Simulation summary

- YMnSi (Pnma), neutral Mn interstitial, 24-atom cell: HSE06 density of states within about 0.4 eV of the Fermi level 0.406 states/eV per atom, spin polarisation near the Fermi level -3.77 %, net spin moment of the cell 4.351 μB, largest spin moment on one atom 4.180 μB
- CoFe6Si (#123), neutral Fe_Co, 32-atom host supercell: r2SCAN density of states within about 0.4 eV of the Fermi level 0.566 states/eV per atom, spin polarisation near the Fermi level -38.61 %, net spin moment of the cell 68.73 μB, largest spin moment on one atom 2.810 μB
- Al3RhSc3Si2 (#189), Sn_Al, sublattice concentration 1/9: r2SCAN-L density of states within about 0.4 eV of the Fermi level 0.386 states/eV per atom
- CGe3Y5 (#193), As_Ge, sublattice concentration 1/12: r2SCAN density of states within about 0.4 eV of the Fermi level 0.453 states/eV per atom
- dititanium carbide (#227): PBEsol density of states within about 0.4 eV of the Fermi level 0.523 states/eV per atom
- D019 Ir3Mo, Ta_Mo, sublattice concentration 1/6: TASK density of states within about 0.4 eV of the Fermi level 0.528 states/eV per atom
- AlNb6W (#200): HSE06 density of states within about 0.4 eV of the Fermi level 0.625 states/eV per atom
- AuBaSiZn2 (#107), Cd_Zn, sublattice concentration 1/10: optB88-vdW density of states within about 0.4 eV of the Fermi level 0.374 states/eV per atom
- A15 Ta3Au (Pm-3n), Nb substituting for Au, 25% Nb: BEEF-vdW density of states within about 0.4 eV of the Fermi level 0.886 states/eV per atom
- Fe2Al3Si (Fd-3m), Sb substituting for Fe, 1 in 8: r2SCAN+rVV10 (remark: doubtful: the average over energy may be far from the value at the Fermi level itself, and can even change the other way) density of states within about 0.4 eV of the Fermi level 0.431 states/eV per atom
- Ru2Ni3CuAl6 (P4mm): r2SCAN density of states within about 0.4 eV of the Fermi level 0.396 states/eV per atom
- Bi4RhZn (#123): r2SCAN (remark: doubtful) density of states within about 0.4 eV of the Fermi level 0.371 states/eV per atom
- HfCo4Ag (F-43m), Ni substituting for Co, 1 in 16: HISS density of states within about 0.4 eV of the Fermi level 0.292 states/eV per atom, spin polarisation near the Fermi level 8.77 %, net spin moment of the cell 26.67 μB, largest spin moment on one atom 2.083 μB
- TaIr (Pmma): HSE06 density of states within about 0.4 eV of the Fermi level 0.609 states/eV per atom
- TiCu2Al (Fm-3m), Zr substituting for Cu, 1 in 16: TM density of states within about 0.4 eV of the Fermi level 0.546 states/eV per atom
- Al3Ge2Mg3Pd (#189), As_Ge, 16.7% As doping: r2SCAN density of states within about 0.4 eV of the Fermi level 0.163 states/eV per atom
- Ge2IrNiSi2 (#166), neutral Si_Ir, 24-atom host supercell: vdW-DF3-opt1 density of states within about 0.4 eV of the Fermi level 0.337 states/eV per atom
- BiO8Sc2W (#65), neutral Bi_Sc, 24-atom host supercell: r2SCAN+SOC density of states within about 0.4 eV of the Fermi level 0.041 states/eV per atom
- CoFe3Ni6Pd2 (#6): PBEsol density of states within about 0.4 eV of the Fermi level 0.821 states/eV per atom, spin polarisation near the Fermi level -56.63 %, largest spin moment on one atom 2.948 μB
- HfNiSi2 (#129), Zn_Ni, sublattice concentration 1/8: r2SCAN density of states within about 0.4 eV of the Fermi level 0.528 states/eV per atom
- La5SnZn2 (#140), In_Zn, sublattice concentration 1/8: HSE06 density of states within about 0.4 eV of the Fermi level 0.897 states/eV per atom
- Ta2MoGe2Si4 (C2): PBEsol density of states within about 0.4 eV of the Fermi level 0.325 states/eV per atom
- La3P2Rh9 (#164), neutral V_La (site 2 of 2), 28-atom host supercell: r2SCAN-L density of states within about 0.4 eV of the Fermi level 0.807 states/eV per atom
- Ca2PtSrY (#123): r2SCAN density of states within about 0.4 eV of the Fermi level 0.762 states/eV per atom